Relaxed structures from a DFT study of interstitial Ga at the Lomer edge dislocation in Si (Fd-3m)

They can include metastable forms and reference structures, such as a clean host or a free molecule. Learned potentials proposed many of the starting structures, and made any amorphous part.

The defect in the dipole's cell (GaSi560, charge -3), relaxed in r2SCAN:
561
Lattice="19.118 -19.3038 -1.9265 19.1181 19.3038 1.9234 0 0 15.3992" pbc="T T T"
Si 19.223 -17.238 -0.002
Si 21.236 -15.859 -0.003
Si 17.426 -15.813 -0.002
Si 15.893 -11.685 -0.002
Si 19.638 -11.731 -0.003
Si 23.475 -11.732 -0.005
Si 12.123 -11.572 -0.002
Si 25.448 -10.366 -0.005
Si 14.045 -10.303 -0.002
Si 17.782 -10.322 -0.003
Si 21.557 -10.342 -0.005
Si 8.276 -6.479 -0.002
Si 12.115 -6.476 -0.002
Si 15.822 -6.312 -0.004
Si 19.517 -6.202 -0.008
Si 23.361 -6.184 -0.015
Si 27.288 -6.066 -0.03
Si 31.241 -5.999 0.017
Si 10.195 -5.241 -0.002
Si 6.495 -5.027 -0.002
Si 13.895 -5.023 -0.002
Si 17.57 -4.814 -0.004
Si 21.369 -4.805 -0.006
Si 25.229 -4.75 -0.009
Si 33.34 -4.729 0.004
Si 29.209 -4.604 -0.011
Si 9.013 -1.245 -0.002
Si 11.395 -1.24 -0.001
Si 5.432 -0.762 -0.001
Si 14.977 -0.761 -0.005
Si 1.575 -0.7 -0.003
Si 18.827 -0.711 -0.005
Si 22.677 -0.678 -0.009
Si 35.956 -0.652 -0.008
Si 26.599 -0.581 0.009
Si 18.885 -18.583 1.924
Si 17.603 -14.465 1.926
Si 21.409 -14.49 1.923
Si 19.548 -13.094 1.923
Si 23.407 -13.133 1.922
Si 15.826 -12.998 1.924
Si 10.193 -9.021 1.923
Si 14.047 -9.016 1.923
Si 17.78 -8.986 1.922
Si 21.549 -8.955 1.92
Si 25.438 -8.932 1.921
Si 29.297 -8.909 1.922
Si 8.262 -7.755 1.924
Si 12.123 -7.752 1.923
Si 15.889 -7.625 1.923
Si 19.624 -7.565 1.921
Si 23.461 -7.57 1.92
Si 27.355 -7.478 1.921
Si 10.199 -3.995 1.924
Si 6.6 -3.726 1.924
Si 13.799 -3.722 1.924
Si 17.351 -3.462 1.921
Si 21.111 -3.446 1.92
Si 24.918 -3.38 1.919
Si 33.633 -3.353 1.923
Si 28.794 -3.286 1.919
Si 8.516 -2.478 1.923
Si 11.882 -2.477 1.925
Si 5.014 -2.097 1.925
Si 15.388 -2.095 1.922
Si 19.146 -2.056 1.923
Si 22.919 -2.033 1.92
Si 26.771 -2 1.921
Si 35.668 -2.016 1.922
Si 32.09 -1.643 1.922
Ga 29.733 -1.019 1.918
Si 7.957 1.901 1.924
Si 12.448 1.903 1.924
Si 3.96 2.029 1.924
Si 16.432 2.033 1.924
Si 20.283 2.057 1.923
Si 24.082 2.089 1.923
Si 34.575 2.139 1.922
Si 27.651 2.416 1.921
Si 31.007 2.446 1.922
Si 10.206 3.121 1.924
Si 6.062 3.349 1.923
Si 14.341 3.353 1.926
Si 18.279 3.44 1.925
Si 22.103 3.454 1.924
Si 25.722 3.673 1.922
Si 32.925 3.71 1.922
Si 29.317 3.961 1.922
Si 8.259 7.492 1.923
Si 12.123 7.498 1.925
Si 16.024 7.58 1.925
Si 19.868 7.563 1.924
Si 23.611 7.607 1.923
Si 27.38 7.727 1.922
Si 10.191 8.942 1.925
Si 14.05 8.95 1.926
Si 17.948 8.96 1.925
Si 21.722 8.974 1.923
Si 25.457 8.994 1.923
Si 29.31 8.999 1.922
Si 23.686 12.988 1.922
Si 16.111 13.145 1.923
Si 19.981 13.108 1.923
Si 18.124 14.505 1.926
Si 21.937 14.486 1.924
Si 21.235 -15.861 3.849
Si 15.893 -11.684 3.849
Si 19.637 -11.731 3.849
Si 23.475 -11.731 3.847
Si 12.123 -11.569 3.846
Si 25.448 -10.365 3.848
Si 14.045 -10.301 3.848
Si 17.782 -10.321 3.848
Si 21.557 -10.341 3.847
Si 8.276 -6.479 3.849
Si 12.115 -6.476 3.849
Si 15.821 -6.312 3.849
Si 19.516 -6.201 3.848
Si 31.241 -5.998 3.827
Si 10.195 -5.241 3.849
Si 6.495 -5.027 3.849
Si 13.895 -5.023 3.849
Si 17.569 -4.814 3.847
Si 21.369 -4.804 3.846
Si 25.23 -4.749 3.848
Si 33.34 -4.728 3.841
Si 9.013 -1.245 3.849
Si 14.978 -0.761 3.849
Si 22.678 -0.678 3.85
Si 26.6 -0.581 3.833
Si 7.563 0.549 3.85
Si 28.139 1.16 3.838
Si 30.521 1.188 3.831
Si 10.199 4.585 3.849
Si 6.184 4.747 3.849
Si 18.096 4.81 3.85
Si 21.913 4.809 3.849
Si 25.612 4.992 3.841
Si 33.018 5.012 3.848
Si 29.311 5.209 3.848
Si 8.241 6.047 3.849
Si 12.156 6.053 3.85
Si 19.965 6.196 3.85
Si 23.682 6.286 3.844
Si 27.392 6.448 3.847
Si 31.228 6.454 3.847
Si 21.723 10.314 3.848
Si 25.457 10.283 3.847
Si 14.045 10.389 3.849
Si 17.949 10.353 3.85
Si 16.034 11.745 3.849
Si 19.88 11.74 3.849
Si 23.615 11.673 3.847
Si 12.117 11.839 3.849
Si 22.156 15.842 3.849
Si 18.371 15.878 3.849
Si 20.365 17.26 3.848
Si 19.222 -17.238 3.851
Si 17.442 -15.793 3.871
Si 23.361 -6.183 3.854
Si 27.288 -6.065 3.871
Si 29.208 -4.604 3.853
Si 11.394 -1.24 3.851
Si 5.432 -0.762 3.851
Si 1.575 -0.7 3.853
Si 18.827 -0.711 3.85
Si 35.956 -0.652 3.852
Si 32.192 -0.427 3.898
Si 12.847 0.555 3.85
Si 3.63 0.676 3.851
Si 16.776 0.686 3.851
Si 20.632 0.718 3.851
Si 24.492 0.757 3.851
Si 34.224 0.867 3.906
Si 14.21 4.752 3.85
Si 16.101 6.18 3.85
Si 29.295 -3.092 5.741
Si 31.612 -1.862 5.737
Si 18.861 -18.587 5.772
Si 17.61 -14.454 5.791
Si 21.408 -14.49 5.774
Si 19.554 -13.086 5.781
Si 23.407 -13.132 5.773
Si 15.828 -12.993 5.777
Si 10.192 -9.022 5.773
Si 14.045 -9.017 5.774
Si 17.779 -8.985 5.774
Si 21.547 -8.956 5.774
Si 25.43 -8.946 5.783
Si 29.3 -8.908 5.769
Si 8.261 -7.756 5.774
Si 12.122 -7.753 5.774
Si 15.887 -7.627 5.774
Si 19.623 -7.566 5.773
Si 23.458 -7.577 5.776
Si 27.342 -7.5 5.783
Si 10.201 -3.993 5.774
Si 6.591 -3.725 5.774
Si 13.812 -3.719 5.774
Si 17.388 -3.458 5.771
Si 21.198 -3.435 5.771
Si 25.133 -3.345 5.768
Si 33.479 -3.332 5.766
Si 8.512 -2.478 5.774
Si 11.889 -2.477 5.775
Si 4.997 -2.098 5.774
Si 15.41 -2.096 5.773
Si 19.197 -2.054 5.773
Si 23.042 -2.028 5.772
Si 35.588 -2.01 5.769
Si 27.028 -1.9 5.767
Si 7.956 1.901 5.775
Si 12.448 1.903 5.775
Si 3.96 2.029 5.777
Si 16.431 2.033 5.776
Si 20.28 2.059 5.775
Si 24.076 2.094 5.772
Si 34.597 2.166 5.818
Si 27.613 2.428 5.757
Si 31.016 2.446 5.764
Si 10.205 3.12 5.775
Si 6.062 3.349 5.774
Si 14.34 3.353 5.777
Si 18.277 3.442 5.776
Si 22.098 3.456 5.776
Si 25.699 3.696 5.771
Si 32.927 3.717 5.779
Si 29.31 3.947 5.764
Si 8.259 7.493 5.773
Si 12.124 7.498 5.774
Si 16.024 7.581 5.775
Si 19.868 7.563 5.774
Si 23.612 7.606 5.769
Si 27.379 7.729 5.77
Si 10.191 8.943 5.773
Si 14.05 8.951 5.773
Si 17.948 8.961 5.774
Si 21.723 8.973 5.771
Si 25.455 8.996 5.771
Si 29.308 9 5.771
Si 23.686 12.987 5.773
Si 16.111 13.146 5.775
Si 19.981 13.108 5.775
Si 18.124 14.505 5.77
Si 21.938 14.485 5.773
Si 19.209 -17.244 7.697
Si 21.225 -15.865 7.695
Si 17.403 -15.831 7.696
Si 15.893 -11.678 7.699
Si 19.645 -11.72 7.699
Si 23.474 -11.735 7.701
Si 12.117 -11.571 7.699
Si 25.447 -10.372 7.704
Si 14.041 -10.303 7.699
Si 17.783 -10.318 7.699
Si 21.562 -10.337 7.699
Si 8.277 -6.478 7.699
Si 12.118 -6.475 7.699
Si 15.829 -6.31 7.698
Si 19.532 -6.197 7.696
Si 23.39 -6.171 7.695
Si 27.342 -6.03 7.689
Si 31.266 -6.018 7.691
Si 10.197 -5.241 7.699
Si 6.494 -5.028 7.699
Si 13.9 -5.023 7.699
Si 17.582 -4.814 7.696
Si 21.392 -4.804 7.696
Si 25.278 -4.739 7.693
Si 33.338 -4.73 7.693
Si 29.307 -4.551 7.682
Si 9.012 -1.244 7.699
Si 11.395 -1.239 7.7
Si 5.422 -0.764 7.7
Si 14.985 -0.762 7.698
Si 1.552 -0.705 7.7
Si 18.84 -0.714 7.698
Si 22.703 -0.68 7.696
Si 35.915 -0.66 7.697
Si 26.645 -0.555 7.694
Si 31.975 -0.539 7.688
Si 7.558 0.547 7.699
Si 12.851 0.554 7.699
Si 3.617 0.672 7.699
Si 16.784 0.684 7.7
Si 20.644 0.716 7.699
Si 24.508 0.761 7.697
Si 34.115 0.782 7.696
Si 28.117 1.225 7.697
Si 30.503 1.237 7.697
Si 10.199 4.585 7.699
Si 6.184 4.748 7.699
Si 14.209 4.752 7.7
Si 18.095 4.812 7.7
Si 21.909 4.812 7.699
Si 25.602 5.003 7.694
Si 33.017 5.022 7.698
Si 29.307 5.212 7.683
Si 8.242 6.048 7.699
Si 12.156 6.054 7.7
Si 16.101 6.181 7.701
Si 19.962 6.197 7.7
Si 23.674 6.295 7.697
Si 27.388 6.452 7.694
Si 31.224 6.459 7.695
Si 21.724 10.312 7.697
Si 25.458 10.281 7.698
Si 14.042 10.393 7.694
Si 17.949 10.351 7.7
Si 16.035 11.743 7.698
Si 19.881 11.738 7.698
Si 23.615 11.672 7.698
Si 12.117 11.852 7.684
Si 22.129 15.843 7.698
Si 18.306 15.874 7.698
Si 20.324 17.256 7.697
Si 18.86 -18.588 9.623
Si 17.607 -14.457 9.604
Si 21.405 -14.495 9.62
Si 19.55 -13.091 9.612
Si 23.402 -13.141 9.619
Si 15.826 -12.995 9.62
Si 10.193 -9.021 9.624
Si 14.047 -9.015 9.623
Si 17.784 -8.983 9.623
Si 21.557 -8.95 9.622
Si 25.45 -8.926 9.621
Si 29.308 -8.908 9.621
Si 8.262 -7.755 9.624
Si 12.124 -7.752 9.624
Si 15.891 -7.625 9.623
Si 19.63 -7.564 9.621
Si 23.472 -7.566 9.621
Si 27.375 -7.467 9.621
Si 10.201 -3.992 9.624
Si 6.59 -3.724 9.623
Si 13.814 -3.719 9.623
Si 17.393 -3.458 9.621
Si 21.209 -3.435 9.62
Si 25.15 -3.345 9.619
Si 33.465 -3.336 9.622
Si 29.304 -3.101 9.621
Si 8.511 -2.478 9.623
Si 11.89 -2.477 9.624
Si 4.994 -2.099 9.624
Si 15.414 -2.097 9.622
Si 19.204 -2.056 9.622
Si 23.054 -2.028 9.621
Si 35.575 -2.015 9.621
Si 27.045 -1.899 9.621
Si 31.573 -1.884 9.621
Si 7.953 1.899 9.623
Si 12.45 1.902 9.624
Si 3.951 2.026 9.623
Si 16.434 2.032 9.624
Si 20.284 2.057 9.622
Si 24.082 2.093 9.622
Si 34.534 2.109 9.62
Si 27.623 2.459 9.62
Si 30.998 2.466 9.622
Si 10.205 3.119 9.624
Si 6.058 3.347 9.622
Si 14.342 3.353 9.626
Si 18.279 3.441 9.625
Si 22.1 3.456 9.624
Si 25.695 3.702 9.621
Si 32.92 3.717 9.621
Si 29.308 3.981 9.621
Si 8.262 7.494 9.624
Si 12.125 7.498 9.624
Si 16.022 7.583 9.624
Si 19.867 7.564 9.624
Si 23.608 7.61 9.623
Si 27.379 7.726 9.622
Si 10.195 8.945 9.622
Si 14.049 8.954 9.621
Si 17.948 8.961 9.625
Si 21.72 8.976 9.623
Si 25.456 8.993 9.623
Si 29.306 9.001 9.622
Si 23.684 12.987 9.623
Si 16.11 13.144 9.623
Si 19.979 13.106 9.624
Si 18.117 14.5 9.622
Si 21.933 14.484 9.623
Si 19.221 -17.239 11.544
Si 21.234 -15.863 11.545
Si 17.44 -15.795 11.524
Si 15.892 -11.685 11.547
Si 19.635 -11.734 11.542
Si 23.472 -11.737 11.539
Si 12.122 -11.57 11.549
Si 25.445 -10.373 11.537
Si 14.045 -10.302 11.547
Si 17.781 -10.323 11.545
Si 21.556 -10.346 11.541
Si 8.277 -6.478 11.549
Si 12.118 -6.475 11.548
Si 15.829 -6.31 11.547
Si 19.532 -6.197 11.545
Si 23.39 -6.17 11.544
Si 10.197 -5.24 11.549
Si 6.494 -5.027 11.548
Si 13.9 -5.023 11.548
Si 17.582 -4.814 11.546
Si 21.392 -4.803 11.545
Si 25.278 -4.739 11.547
Si 9.012 -1.244 11.547
Si 11.395 -1.239 11.549
Si 5.422 -0.764 11.548
Si 14.985 -0.762 11.546
Si 1.552 -0.705 11.548
Si 18.84 -0.713 11.546
Si 22.703 -0.68 11.544
Si 35.915 -0.66 11.546
Si 26.645 -0.555 11.547
Si 7.557 0.548 11.548
Si 12.851 0.554 11.548
Si 3.616 0.672 11.548
Si 16.784 0.684 11.549
Si 20.644 0.716 11.547
Si 24.508 0.761 11.548
Si 34.115 0.782 11.545
Si 28.117 1.225 11.544
Si 30.502 1.237 11.548
Si 10.2 4.584 11.548
Si 6.184 4.746 11.547
Si 14.21 4.753 11.549
Si 18.094 4.813 11.548
Si 21.909 4.812 11.548
Si 25.602 5.003 11.549
Si 33.016 5.021 11.546
Si 8.243 6.046 11.547
Si 12.157 6.054 11.549
Si 16.099 6.182 11.549
Si 19.962 6.197 11.548
Si 23.673 6.294 11.547
Si 27.388 6.451 11.55
Si 31.223 6.458 11.548
Si 21.724 10.312 11.549
Si 25.458 10.281 11.547
Si 14.048 10.387 11.549
Si 17.949 10.352 11.55
Si 16.035 11.744 11.549
Si 19.88 11.738 11.549
Si 23.615 11.672 11.547
Si 12.126 11.842 11.548
Si 22.124 15.843 11.548
Si 18.297 15.872 11.548
Si 20.317 17.253 11.547
Si 27.342 -6.03 11.551
Si 31.266 -6.018 11.553
Si 33.337 -4.73 11.552
Si 29.307 -4.551 11.56
Si 31.975 -0.539 11.554
Si 29.307 5.211 11.559
Si 34.595 2.164 13.425
Si 18.885 -18.584 13.472
Si 17.602 -14.465 13.468
Si 21.409 -14.491 13.47
Si 19.548 -13.094 13.47
Si 23.407 -13.133 13.469
Si 15.825 -12.999 13.472
Si 10.193 -9.022 13.473
Si 14.047 -9.017 13.472
Si 17.779 -8.988 13.47
Si 21.545 -8.96 13.464
Si 25.43 -8.948 13.457
Si 29.299 -8.909 13.473
Si 8.262 -7.756 13.473
Si 12.123 -7.753 13.472
Si 15.888 -7.627 13.471
Si 19.622 -7.568 13.467
Si 23.457 -7.58 13.462
Si 27.341 -7.5 13.458
Si 10.201 -3.992 13.473
Si 6.591 -3.724 13.473
Si 13.812 -3.719 13.473
Si 17.388 -3.458 13.47
Si 21.198 -3.435 13.469
Si 25.133 -3.345 13.47
Si 33.478 -3.333 13.478
Si 29.296 -3.092 13.5
Si 8.512 -2.478 13.472
Si 11.889 -2.477 13.473
Si 4.997 -2.098 13.474
Si 15.41 -2.096 13.471
Si 19.197 -2.054 13.471
Si 23.042 -2.028 13.47
Si 35.587 -2.01 13.474
Si 27.028 -1.9 13.474
Si 31.611 -1.863 13.505
Si 7.956 1.9 13.472
Si 12.448 1.903 13.473
Si 3.96 2.028 13.471
Si 16.431 2.033 13.472
Si 20.279 2.059 13.47
Si 24.076 2.094 13.472
Si 27.612 2.428 13.483
Si 31.014 2.444 13.482
Si 10.206 3.12 13.473
Si 6.062 3.348 13.471
Si 14.34 3.354 13.475
Si 18.276 3.442 13.473
Si 22.097 3.456 13.472
Si 25.699 3.695 13.472
Si 32.926 3.716 13.465
Si 29.309 3.947 13.479
Si 8.261 7.492 13.471
Si 12.125 7.498 13.474
Si 16.023 7.582 13.476
Si 19.868 7.562 13.474
Si 23.612 7.605 13.475
Si 27.379 7.729 13.474
Si 10.194 8.944 13.474
Si 14.049 8.953 13.477
Si 17.949 8.96 13.474
Si 21.723 8.972 13.474
Si 25.455 8.995 13.473
Si 29.308 8.999 13.472
Si 23.685 12.988 13.472
Si 16.11 13.144 13.475
Si 19.978 13.108 13.474
Si 18.117 14.501 13.474
Si 21.933 14.484 13.473
Si 32.192 -0.429 15.344
Si 34.223 0.866 15.337
Si 7.563 0.549 15.397
Si 12.848 0.556 15.398
Si 3.63 0.675 15.397
Si 16.776 0.686 15.397
Si 20.631 0.718 15.394
Si 24.491 0.757 15.393
Si 28.137 1.16 15.401
Si 30.518 1.184 15.415
Si 10.2 4.585 15.398
Si 6.184 4.747 15.396
Si 14.21 4.752 15.399
Si 18.096 4.811 15.399
Si 21.912 4.809 15.399
Si 25.611 4.992 15.403
Si 33.018 5.012 15.395
Si 29.311 5.209 15.395
Si 8.241 6.047 15.397
Si 12.156 6.054 15.399
Si 16.102 6.18 15.4
Si 19.964 6.195 15.399
Si 23.681 6.286 15.401
Si 27.391 6.448 15.398
Si 31.228 6.454 15.396
Si 21.724 10.312 15.397
Si 25.458 10.282 15.397
Si 14.042 10.392 15.404
Si 17.95 10.351 15.399
Si 16.035 11.742 15.4
Si 19.88 11.738 15.398
Si 23.615 11.672 15.397
Si 12.116 11.851 15.413
Si 22.128 15.844 15.397
Si 18.305 15.874 15.399
Si 20.324 17.256 15.398
